{"compound": "Pca2_1 Hf0.5Zr0.5O2 (001) slab in vacuum (6 cation layers)", "system": "slab with 1 NH3 taken up per side in a 26 Å² cell, c as the polar axis, Hf planes alternating with Zr planes, positive/negative faces defined as cut", "method": "PBEsol on r2SCAN+rVV10 geometries", "remark": "not checked against measurements; the film left that phase as it relaxed, and what it became depends on the search; sensitive to the arrangement of H", "vacuum level (VL) offset of the +P face with respect to the −P face [eV]": 0.02}